Computed values

orthorhombic Ir2Si in Pnma, at T = 300 K
functional: r²SCAN
wavenumber below which modes carry 50% of the heat in a polycrystal with 100 nm grains: 91 cm-1
wavenumber below which modes carry 90% of the heat in a polycrystal with 100 nm grains: 152 cm-1